Relaxed structures from a DFT study of these cases:
- an N vacancy with added 2 H near the interface of SiO2 on the polar faces of GaN
- an N vacancy near the interface of SiO2 on the polar faces of GaN

They can include metastable forms and reference structures, such as a clean host or a free molecule. Learned potentials proposed many of the starting structures, and made any amorphous part.

A periodic cell (Ga79H8N74O73Si33, charge -2, net moment 1 μB), relaxed in r2SCAN:
267
Lattice="11.4786 0 0 -0.4415 11.4701 0 0.483 -0.349 25.1699" pbc="T T T"
N 2.287 8.911 0.418
N 8.453 7.27 0.506
N 4.588 11.18 0.578
N 9.372 4.249 0.689
N 6.246 4.947 0.726
N 3.214 5.797 0.706
N 0.105 6.54 0.711
N 5.406 8.077 0.673
N 1.883 0.53 0.836
N 1.004 3.539 0.842
N 10.705 9.629 0.809
N 7.718 10.419 0.817
N 10.309 1.259 0.892
N 7.195 1.999 0.877
N 4.109 2.794 0.951
Ga 4.062 9.415 1.203
Ga 3.717 0.954 1.342
Ga 8.009 5.499 1.275
Ga 1.869 7.123 1.263
Ga 10.249 7.803 1.26
Ga 7.194 8.616 1.323
Ga 1.021 10.158 1.321
Ga 6.754 0.186 1.363
Ga 8.973 2.502 1.441
Ga 2.758 4.062 1.44
Ga 11.111 4.803 1.373
Ga 4.993 6.263 1.365
Ga 0.559 1.775 1.498
Ga 5.879 3.259 1.525
Ga 9.453 10.957 1.479
N 1.894 7.113 3.23
N 10.247 7.846 3.234
N 4.08 9.392 3.186
N 6.746 0.206 3.311
N 3.68 0.966 3.31
N 11.139 4.792 3.32
N 8.06 5.57 3.253
N 4.987 6.316 3.295
N 7.186 8.611 3.264
N 1.017 10.142 3.267
N 0.583 1.754 3.407
N 8.952 2.519 3.383
N 5.873 3.273 3.43
N 2.765 4.048 3.364
N 9.422 10.923 3.39
Ga 0.117 6.594 3.916
Ga 8.507 7.334 3.949
Ga 5.396 8.118 3.893
Ga 2.342 8.88 3.924
Ga 7.634 10.407 3.939
Ga 4.544 11.151 3.947
Ga 1.914 0.451 3.96
Ga 10.289 1.246 4.024
Ga 7.192 1.979 4.015
Ga 4.091 2.753 4.005
Ga 0.997 3.548 4.01
Ga 9.369 4.32 3.999
Ga 6.325 5.076 4.008
Ga 3.214 5.844 3.953
Ga 10.736 9.611 3.952
N 5.397 8.117 5.836
N 1.907 0.455 5.897
N 7.186 2 5.939
N 4.104 2.767 5.94
N 1.004 3.536 5.933
N 9.367 4.338 5.945
N 6.336 5.091 5.949
N 3.235 5.84 5.886
N 0.128 6.593 5.864
N 8.497 7.371 5.902
N 2.346 8.885 5.865
N 10.743 9.628 5.886
N 7.636 10.434 5.869
N 4.553 11.159 5.893
N 10.293 1.245 5.953
Ga 2.774 4.066 6.549
Ga 1.898 7.103 6.535
Ga 7.148 8.662 6.457
Ga 9.414 10.898 6.536
Ga 6.755 0.215 6.572
Ga 3.668 0.962 6.553
Ga 0.602 1.736 6.57
Ga 8.951 2.529 6.564
Ga 5.883 3.302 6.584
Ga 11.156 4.819 6.561
Ga 4.993 6.347 6.586
Ga 10.271 7.856 6.589
Ga 4.102 9.38 6.562
Ga 1.024 10.145 6.56
Ga 8.075 5.631 6.696
N 7.032 8.78 8.385
N 6.766 0.227 8.509
N 3.678 0.964 8.485
N 0.627 1.721 8.518
N 8.95 2.497 8.483
N 5.888 3.308 8.52
N 2.772 4.069 8.469
N 11.167 4.79 8.49
N 5.019 6.332 8.533
N 1.945 7.09 8.454
N 10.31 7.843 8.499
N 4.115 9.378 8.497
N 1.049 10.155 8.498
N 9.439 10.882 8.465
H 7.773 8.115 8.603
N 8.083 5.609 8.669
Ga 10.291 1.217 9.055
Ga 4.092 2.783 9.068
Ga 1.026 3.539 9.132
Ga 0.179 6.594 9.108
Ga 1.951 0.43 9.19
Ga 7.187 2.011 9.173
Ga 9.413 4.251 9.187
Ga 3.247 5.83 9.189
Ga 5.397 8.102 9.247
Ga 2.357 8.858 9.17
Ga 10.77 9.596 9.159
Ga 7.682 10.451 9.166
Ga 4.558 11.158 9.153
Ga 6.306 5.067 9.308
Ga 8.82 7.066 9.955
N 4.035 2.791 10.942
N 10.311 1.2 10.956
N 0.246 6.551 11.007
N 7.178 1.98 11.119
N 1.004 3.497 11.091
N 9.435 4.142 11.104
N 3.271 5.804 11.101
N 2.39 8.84 11.07
N 10.872 9.627 11.092
N 7.753 10.419 11.092
N 4.565 11.178 11.08
N 5.456 8.08 11.2
N 1.989 0.447 11.267
N 6.241 4.96 11.321
Ga 0.567 1.691 11.482
Ga 6.794 0.171 11.708
Ga 3.808 1.065 11.717
Ga 5.754 3.131 11.748
Ga 11.173 4.818 11.675
Ga 10.448 7.824 11.723
Ga 9.563 10.893 11.7
Ga 8.977 2.392 11.768
Ga 2.776 4.047 11.773
Ga 8.086 5.417 11.832
Ga 1.955 7.061 11.82
Ga 7.245 8.615 11.791
Ga 4.112 9.39 11.87
Ga 1.128 10.068 11.879
Ga 4.951 6.321 11.976
H 9.809 7.801 13.116
O 4.877 2.03 13.207
O 10.753 -0.054 13.321
H 2.729 3.937 13.293
H 1.811 6.949 13.33
O 11.145 5.169 13.447
O 6.64 -0.089 13.466
O 8.985 1.891 13.515
O 8.434 5.14 13.572
O 7.307 8.958 13.605
O 1.384 9.664 13.64
O 4.755 6.327 13.817
Si 9.762 0.737 14.344
Si 9.836 5.242 14.357
Si 6.967 10.327 14.402
Si 4.941 2.363 14.812
O 6.097 3.521 14.92
Si 2.304 9.425 14.922
O 3.13 8.035 15.042
O 3.392 10.641 14.983
O 8.316 11.078 14.971
Si 3.892 6.611 15.149
O 3.482 2.872 15.3
O 9.786 6.592 15.303
O 9.906 4.014 15.399
O 2.76 5.43 15.362
O 10.626 1.453 15.532
O 5.937 10.118 15.664
O 5.355 1.127 15.762
O 0.928 3.386 15.8
Si 2.447 3.946 15.931
Si 4.622 11.011 15.965
Si 10.868 2.952 16.103
O 7.451 5.659 16.058
Si 6.824 4.152 16.225
O 1.421 9.502 16.274
Si 8.633 6.749 16.411
O 4.787 6.665 16.558
O 8.236 8.329 16.604
O 7.856 3.078 16.851
O 10.416 9.856 16.907
O 5.642 4.324 17.334
O 2.68 4 17.515
Si 8.934 9.517 17.473
Si 0.427 9.569 17.501
O 4.139 10.74 17.492
O 10.362 2.981 17.674
O 7.951 10.788 17.734
Si 5.287 5.818 17.864
O 9.165 6.321 17.89
Si 8.801 2.994 18.17
O 0.474 8.17 18.353
O 0.887 10.787 18.498
O 6.628 6.301 18.702
Si 2.736 4.794 18.894
O 4.083 5.704 18.946
Si 4.762 -0.226 19.01
O 8.485 1.639 18.981
O 9.28 9.039 18.998
Si 7.894 0.143 19.053
O 1.451 5.761 19.088
Si 8.164 5.838 19.071
O 6.307 0.173 19.203
O 8.386 4.228 19.161
O 3.9 1.133 19.251
Si 0.975 7.228 19.571
Si 1.102 -0.211 20.036
O 2.766 3.605 19.975
O 3.885 10.029 20.013
Si 3.051 2.053 20.288
O 2.262 7.924 20.262
Si 9.368 9.979 20.322
O 1.597 1.301 20.354
O 8.022 10.861 20.384
O 10.572 11.062 20.362
O 8.614 6.514 20.471
O 11.246 6.991 20.652
Si 2.767 9.304 20.937
O 1.493 10.298 21.032
Si 9.789 7.268 21.29
O 9.552 8.862 21.457
O 3.94 2.187 21.633
O 5.33 0.058 22.323
O 3.201 8.933 22.464
Si 4.826 1.506 22.78
O 9.666 6.736 22.843
O 5.735 9.001 23.383
O 6.049 2.276 23.523
O 4.901 4.494 23.506
O 11.072 4.611 23.531
O 2.319 5.118 23.543
O 1.07 7.711 23.522
O 9.773 2.271 23.604
O 8.355 4.437 23.61
O 6.983 6.613 23.647
O 1.12 1.25 23.715
O 7.787 -0.204 23.773
O 4.293 6.946 23.784
O 8.345 8.686 23.793
Si 2.253 8.752 23.785
Ga 5.6 10.739 23.768
O 9.915 10.709 23.795
O 3.696 1.094 23.938
Ga 0.742 5.948 23.926
Si 8.535 7.101 23.94
O 1.639 10.266 23.853
Si 9.786 3.81 24.038
Ga 6.596 4.041 23.954
Ga 10.857 0.948 24.096
Si 3.771 5.431 24.084
Si 5.741 7.606 24.077
Si 8.451 10.221 24.219
Si 2.309 0.341 24.252
H 7.657 1.626 25.021
H 1.492 3.143 24.988
H 11.136 9.39 24.961
H 4.665 2.473 25.106

A periodic cell (Ga79H8N74O73Si33, charge -2, net moment 1 μB), relaxed in r2SCAN:
267
Lattice="11.4786 0 0 -0.4415 11.4701 0 0.483 -0.349 25.1699" pbc="T T T"
N 2.287 8.882 0.415
N 8.45 7.239 0.485
N 4.585 11.145 0.576
N 9.368 4.215 0.671
N 6.24 4.914 0.72
N 3.212 5.764 0.69
N 0.105 6.51 0.691
N 5.401 8.045 0.661
N 1.876 0.498 0.833
N 1.001 3.503 0.825
N 10.699 9.6 0.799
N 7.711 10.386 0.804
N 10.304 1.225 0.88
N 7.187 1.959 0.869
N 4.1 2.76 0.944
Ga 10.245 7.771 1.24
Ga 4.063 9.381 1.205
Ga 3.711 0.919 1.338
Ga 11.11 4.77 1.346
Ga 8.005 5.467 1.255
Ga 1.869 7.091 1.25
Ga 7.188 8.583 1.31
Ga 1.016 10.126 1.312
Ga 6.749 0.147 1.367
Ga 8.964 2.466 1.424
Ga 2.752 4.031 1.43
Ga 4.986 6.235 1.356
Ga 0.551 1.742 1.491
Ga 5.871 3.219 1.511
Ga 9.441 10.924 1.471
N 8.048 5.529 3.232
N 1.891 7.078 3.215
N 10.243 7.812 3.214
N 7.179 8.572 3.249
N 4.082 9.352 3.191
N 6.742 0.158 3.315
N 3.674 0.926 3.305
N 11.135 4.755 3.29
N 4.974 6.287 3.286
N 1.016 10.106 3.256
N 0.571 1.716 3.399
N 8.939 2.474 3.365
N 5.86 3.225 3.416
N 2.755 4.013 3.354
N 9.404 10.885 3.382
Ga 3.205 5.808 3.948
Ga 0.115 6.554 3.885
Ga 8.498 7.297 3.921
Ga 5.402 8.08 3.91
Ga 2.34 8.844 3.919
Ga 10.732 9.583 3.927
Ga 1.906 0.416 3.953
Ga 10.275 1.206 4.017
Ga 7.181 1.934 4.008
Ga 4.077 2.714 3.999
Ga 0.985 3.512 3.998
Ga 9.367 4.275 3.957
Ga 6.303 5.031 3.973
Ga 7.624 10.353 3.957
Ga 4.537 11.113 3.951
N 0.13 6.549 5.831
N 1.894 0.425 5.886
N 10.272 1.201 5.947
N 7.167 1.946 5.935
N 4.075 2.726 5.935
N 0.982 3.501 5.918
N 9.366 4.28 5.894
N 6.292 5.034 5.907
N 3.218 5.8 5.882
N 8.503 7.313 5.867
N 5.416 8.075 5.862
N 2.346 8.849 5.86
N 10.744 9.609 5.858
N 7.624 10.359 5.893
N 4.543 11.12 5.899
Ga 8.932 2.491 6.547
Ga 11.138 4.783 6.55
Ga 1.887 7.069 6.528
Ga 10.292 7.83 6.492
Ga 7.174 8.583 6.548
Ga 1.024 10.116 6.549
Ga 9.399 10.855 6.541
Ga 6.75 0.155 6.584
Ga 3.651 0.921 6.556
Ga 0.583 1.702 6.561
Ga 5.854 3.249 6.567
Ga 2.743 4.028 6.552
Ga 8.043 5.543 6.574
Ga 4.974 6.305 6.584
Ga 4.106 9.338 6.567
N 1.898 7.07 8.446
N 10.311 7.854 8.397
N 6.767 0.156 8.529
N 3.651 0.925 8.489
N 0.588 1.691 8.499
N 8.912 2.501 8.465
N 5.848 3.258 8.506
N 2.714 4.035 8.474
N 11.122 4.774 8.481
N 8.018 5.548 8.518
N 4.976 6.296 8.535
N 7.18 8.586 8.486
N 4.132 9.335 8.505
N 1.05 10.13 8.483
N 9.408 10.852 8.472
Ga 10.248 1.206 9.026
Ga 4.043 2.752 9.059
Ga 0.124 6.584 9.118
Ga 8.56 7.342 9.076
Ga 1.906 0.419 9.207
Ga 7.165 1.966 9.153
Ga 0.96 3.495 9.164
Ga 9.351 4.279 9.154
Ga 3.191 5.804 9.184
Ga 5.445 8.066 9.241
Ga 2.354 8.829 9.159
Ga 10.775 9.6 9.162
Ga 7.666 10.335 9.193
Ga 4.539 11.125 9.161
Ga 6.265 5.023 9.26
H 8.819 7.481 10.618
N 10.192 1.243 10.905
N 3.964 2.779 10.934
N 0.11 6.587 10.994
N 7.134 1.965 11.101
N 0.883 3.446 11.125
N 9.293 4.296 11.078
N 3.175 5.787 11.098
N 2.366 8.82 11.059
N 10.856 9.682 11.078
N 4.54 11.165 11.098
N 5.452 8.051 11.198
N 7.727 10.305 11.161
N 1.936 0.452 11.257
N 6.166 4.936 11.282
Ga 0.435 1.61 11.64
Ga 6.774 0.152 11.711
Ga 3.748 1.049 11.699
Ga 8.915 2.473 11.719
Ga 5.686 3.102 11.716
Ga 11.094 4.857 11.655
Ga 9.546 10.926 11.66
Ga 2.67 4.018 11.77
Ga 1.831 7.053 11.792
Ga 4.86 6.301 11.944
Ga 4.08 9.356 11.862
Ga 1.111 10.067 11.854
Ga 7.913 5.36 11.983
Ga 10.297 7.894 12.029
Ga 7.12 8.617 12.06
H 7.664 6.991 12.195
O 10.936 0.281 13.188
O 4.862 2.081 13.208
H 2.66 3.93 13.292
H 1.738 6.985 13.314
O 11.11 5.108 13.447
O 6.703 0.052 13.495
O 9.038 2.057 13.49
O 1.428 9.763 13.635
O 8.413 4.968 13.655
O 4.749 6.319 13.795
O 7.178 9.032 13.816
Si 9.86 0.916 14.278
Si 9.824 5.248 14.376
Si 7.014 10.496 14.469
Si 4.93 2.458 14.801
O 8.484 11.157 14.819
O 6.096 3.602 14.909
Si 2.366 9.493 14.898
O 3.178 8.093 14.976
O 3.483 10.684 14.966
Si 3.902 6.658 15.127
O 9.733 6.674 15.207
O 3.473 2.978 15.268
O 2.737 5.519 15.378
O 10.668 1.574 15.523
O 9.957 4.157 15.552
O 5.308 1.255 15.802
O 6.053 10.381 15.788
O 0.954 3.465 15.889
Si 2.467 4.034 15.957
O 7.441 5.743 16.049
Si 4.639 11.134 16.003
Si 10.9 3.04 16.177
Si 6.838 4.224 16.211
O 1.508 9.555 16.27
Si 8.64 6.826 16.375
O 4.796 6.723 16.537
O 8.279 8.411 16.606
O 7.873 3.146 16.835
O 10.498 9.88 16.888
O 5.668 4.394 17.334
O 2.769 4.066 17.528
Si 0.505 9.598 17.493
Si 9.02 9.57 17.474
O 4.099 10.812 17.498
O 10.367 2.986 17.735
O 8.088 10.881 17.721
Si 5.314 5.893 17.849
O 9.192 6.377 17.845
Si 8.79 3.052 18.177
O 0.54 8.189 18.328
O 0.944 10.807 18.509
O 6.657 6.396 18.669
Si 2.801 4.85 18.913
Si 4.795 -0.206 19.023
Si 7.946 0.182 19.04
O 8.434 1.713 18.998
O 4.128 5.788 18.954
Si 8.187 5.915 19.033
O 9.358 9.092 18.999
O 8.386 4.304 19.144
O 1.496 5.789 19.11
O 6.359 0.121 19.159
O 3.984 1.175 19.301
Si 1.008 7.259 19.569
Si 1.155 -0.163 20.038
O 2.852 3.655 19.987
O 3.922 10.042 20.016
O 1.64 1.358 20.322
Si 3.101 2.098 20.304
O 2.276 7.968 20.278
Si 9.426 10.026 20.328
O 8.633 6.59 20.434
O 8.08 10.91 20.374
O 10.628 11.109 20.376
O 11.265 7.027 20.633
Si 2.8 9.34 20.952
O 1.553 10.368 21.052
Si 9.811 7.308 21.276
O 9.594 8.904 21.462
O 3.941 2.21 21.678
O 5.343 0.051 22.312
O 3.221 8.951 22.478
Si 4.829 1.486 22.796
O 9.669 6.734 22.814
O 5.737 8.975 23.373
O 4.911 4.48 23.484
O 11.066 4.594 23.515
O 2.322 5.077 23.527
O 1.095 7.674 23.496
O 9.776 2.247 23.583
O 6.046 2.251 23.555
O 8.354 4.417 23.596
O 6.98 6.587 23.631
O 1.121 1.22 23.705
O 7.783 -0.229 23.762
O 4.284 6.923 23.77
Si 2.26 8.727 23.784
O 8.34 8.662 23.776
Ga 5.596 10.712 23.761
O 9.909 10.684 23.787
O 3.699 1.039 23.939
Ga 0.75 5.917 23.909
Si 8.534 7.077 23.917
O 1.613 10.228 23.862
Si 9.784 3.784 24.021
Ga 6.598 4.021 23.951
Ga 10.855 0.921 24.085
Si 3.772 5.402 24.068
Si 5.736 7.579 24.064
Si 2.301 0.303 24.249
Si 8.445 10.194 24.208
H 7.641 1.58 25.013
H 1.496 3.099 24.972
H 11.132 9.37 24.953
H 4.659 2.439 25.1

A periodic cell (Ga79H8N74O73Si33, charge -1), relaxed in r2SCAN:
267
Lattice="11.4786 0 0 -0.4415 11.4701 0 0.483 -0.349 25.1699" pbc="T T T"
N 2.291 8.89 0.428
N 8.454 7.247 0.501
N 4.588 11.156 0.587
N 9.372 4.225 0.691
N 6.246 4.924 0.736
N 3.217 5.773 0.707
N 0.11 6.52 0.709
N 5.405 8.053 0.678
N 1.882 0.507 0.846
N 1.006 3.513 0.841
N 10.704 9.608 0.814
N 7.715 10.395 0.822
N 10.307 1.237 0.896
N 7.191 1.972 0.887
N 4.108 2.769 0.96
Ga 10.249 7.78 1.249
Ga 4.065 9.393 1.208
Ga 3.716 0.929 1.344
Ga 8.009 5.477 1.267
Ga 1.874 7.101 1.258
Ga 7.192 8.592 1.318
Ga 1.02 10.135 1.318
Ga 6.752 0.16 1.369
Ga 8.969 2.478 1.438
Ga 2.757 4.039 1.439
Ga 11.113 4.779 1.358
Ga 4.992 6.241 1.367
Ga 0.556 1.751 1.498
Ga 5.877 3.233 1.529
Ga 9.448 10.935 1.478
N 1.897 7.088 3.232
N 10.246 7.822 3.232
N 4.08 9.368 3.2
N 6.741 0.176 3.324
N 3.678 0.941 3.321
N 11.137 4.764 3.309
N 8.055 5.545 3.252
N 4.982 6.293 3.303
N 7.179 8.586 3.267
N 1.016 10.118 3.27
N 0.575 1.726 3.412
N 8.943 2.49 3.386
N 5.867 3.245 3.438
N 2.76 4.021 3.368
N 9.41 10.898 3.395
Ga 0.119 6.563 3.891
Ga 8.502 7.311 3.931
Ga 5.393 8.092 3.9
Ga 2.34 8.857 3.921
Ga 10.733 9.593 3.936
Ga 7.626 10.376 3.945
Ga 1.91 0.428 3.957
Ga 10.28 1.22 4.022
Ga 7.183 1.949 4.018
Ga 4.084 2.728 4.009
Ga 0.991 3.521 4.002
Ga 9.369 4.292 3.976
Ga 6.318 5.048 3.998
Ga 3.212 5.814 3.951
Ga 4.54 11.127 3.957
N 0.134 6.555 5.844
N 1.901 0.436 5.9
N 0.992 3.505 5.928
N 9.365 4.307 5.925
N 6.321 5.059 5.945
N 3.229 5.804 5.893
N 8.497 7.348 5.892
N 5.39 8.089 5.86
N 2.34 8.863 5.873
N 10.739 9.617 5.876
N 7.62 10.393 5.889
N 4.546 11.134 5.918
N 10.275 1.214 5.959
N 7.17 1.963 5.951
N 4.09 2.742 5.953
Ga 8.935 2.508 6.55
Ga 11.148 4.784 6.549
Ga 1.899 7.075 6.51
Ga 10.29 7.834 6.512
Ga 7.146 8.623 6.47
Ga 1.017 10.132 6.548
Ga 9.396 10.868 6.537
Ga 6.751 0.179 6.592
Ga 3.655 0.94 6.561
Ga 0.586 1.71 6.564
Ga 5.869 3.272 6.586
Ga 2.751 4.033 6.558
Ga 8.067 5.592 6.637
Ga 4.982 6.312 6.588
Ga 4.093 9.357 6.568
N 1.962 7.069 8.439
N 10.392 7.836 8.412
N 7.015 8.689 8.432
N 3.658 0.946 8.505
N 0.591 1.686 8.509
N 8.915 2.494 8.469
N 5.873 3.28 8.53
N 2.725 4.032 8.487
N 11.15 4.758 8.486
N 4.09 9.365 8.532
N 1.041 10.154 8.497
N 9.402 10.844 8.476
N 6.771 0.161 8.551
N 8.076 5.612 8.6
N 5 6.29 8.55
H 7.603 7.879 8.597
Ga 10.251 1.205 9.034
Ga 4.067 2.77 9.078
Ga 0.232 6.541 9.07
Ga 2.309 8.84 9.139
Ga 10.771 9.609 9.137
Ga 4.543 11.164 9.149
Ga 1.916 0.439 9.222
Ga 7.172 1.974 9.178
Ga 0.976 3.477 9.178
Ga 9.376 4.237 9.181
Ga 3.222 5.782 9.195
Ga 5.352 8.056 9.246
Ga 7.678 10.353 9.239
Ga 6.309 5.038 9.313
Ga 9.034 7.046 9.621
N 10.171 1.247 10.91
N 3.98 2.779 10.952
N 0.175 6.552 10.969
N 7.128 1.938 11.123
N 0.883 3.427 11.141
N 9.277 4.339 11.091
N 3.155 5.767 11.108
N 2.321 8.825 11.076
N 10.837 9.66 11.088
N 4.53 11.163 11.133
N 5.363 8.041 11.229
N 7.73 10.231 11.18
N 1.934 0.453 11.273
N 6.166 4.948 11.309
Ga 4.067 9.365 11.502
Ga 10.336 7.837 11.612
Ga 6.822 0.102 11.735
Ga 0.408 1.597 11.668
Ga 8.89 2.534 11.739
Ga 5.712 3.113 11.745
Ga 11.076 4.818 11.666
Ga 9.504 10.932 11.655
Ga 3.745 1.076 11.752
Ga 2.665 3.993 11.787
Ga 1.852 7.024 11.832
Ga 1.081 10.095 11.889
Ga 7.846 5.727 12.032
Ga 4.833 6.248 11.963
Ga 7.19 8.266 12.12
H 9.763 7.806 13.035
O 10.962 0.285 13.167
O 4.85 2.053 13.22
H 2.663 3.916 13.308
H 1.717 7.013 13.345
O 11.118 5.19 13.431
O 6.66 -0.025 13.503
O 9.032 2.03 13.486
O 8.425 5.036 13.597
O 1.497 9.777 13.63
O 4.751 6.3 13.803
O 7.167 8.967 13.804
Si 9.865 0.895 14.267
Si 9.821 5.263 14.36
Si 7.021 10.428 14.455
O 8.502 11.104 14.749
Si 4.93 2.442 14.817
O 6.097 3.587 14.898
O 3.198 8.083 14.926
Si 2.394 9.488 14.92
O 3.546 10.646 14.942
Si 3.905 6.642 15.138
O 9.75 6.664 15.232
O 3.474 2.965 15.281
O 2.736 5.509 15.374
O 10.662 1.545 15.519
O 9.94 4.11 15.473
O 5.325 1.236 15.805
O 6.091 10.354 15.8
O 0.944 3.456 15.855
Si 2.456 4.023 15.958
O 7.444 5.736 16.036
Si 4.678 11.113 16.008
Si 10.89 3.027 16.15
Si 6.833 4.22 16.204
O 1.537 9.549 16.28
Si 8.641 6.814 16.387
O 4.792 6.728 16.542
O 8.289 8.401 16.611
O 7.868 3.147 16.832
O 10.52 9.853 16.874
O 5.654 4.393 17.314
O 2.737 4.063 17.529
Si 0.52 9.583 17.502
Si 9.042 9.558 17.475
O 4.108 10.794 17.491
O 10.361 3.004 17.706
O 8.118 10.876 17.708
Si 5.31 5.886 17.852
O 9.188 6.359 17.854
Si 8.789 3.05 18.17
O 0.561 8.173 18.328
O 0.948 10.796 18.513
O 6.655 6.381 18.668
Si 2.794 4.839 18.919
O 4.12 5.78 18.948
Si 4.808 -0.222 19.02
Si 7.961 0.173 19.026
O 8.448 1.705 18.982
Si 8.184 5.902 19.045
O 9.384 9.087 19
O 6.373 0.104 19.134
O 1.492 5.777 19.134
O 8.381 4.291 19.15
O 3.998 1.157 19.305
Si 1.013 7.251 19.584
Si 1.165 -0.171 20.044
O 2.868 3.64 19.983
O 3.937 10.026 20.015
O 1.65 1.35 20.321
Si 3.114 2.085 20.305
O 2.281 7.96 20.291
Si 9.435 10.022 20.331
O 8.631 6.582 20.442
O 8.089 10.906 20.362
O 10.64 11.1 20.389
O 11.262 7.034 20.64
Si 2.813 9.333 20.957
O 1.57 10.365 21.054
Si 9.806 7.306 21.284
O 9.58 8.901 21.469
O 3.948 2.207 21.682
O 5.349 0.057 22.32
O 3.229 8.953 22.488
Si 4.835 1.492 22.805
O 9.669 6.737 22.824
O 5.743 8.982 23.39
O 4.915 4.485 23.503
O 11.071 4.6 23.535
O 2.325 5.083 23.547
O 1.097 7.683 23.512
O 6.051 2.256 23.568
O 9.774 2.254 23.605
O 8.359 4.43 23.618
O 6.982 6.593 23.648
O 1.125 1.23 23.723
O 7.789 -0.22 23.782
O 4.287 6.931 23.788
Si 2.265 8.735 23.79
O 8.346 8.667 23.796
Ga 5.602 10.721 23.767
O 9.916 10.69 23.807
Ga 0.754 5.926 23.92
Si 8.538 7.081 23.929
O 1.621 10.236 23.873
O 3.706 1.048 23.953
Si 9.788 3.793 24.038
Ga 6.602 4.026 23.962
Ga 10.859 0.929 24.095
Si 3.776 5.409 24.082
Si 5.74 7.585 24.078
Si 8.45 10.2 24.221
Si 2.308 0.313 24.258
H 7.646 1.599 25.031
H 1.5 3.111 24.987
H 11.136 9.376 24.967
H 4.672 2.449 25.116
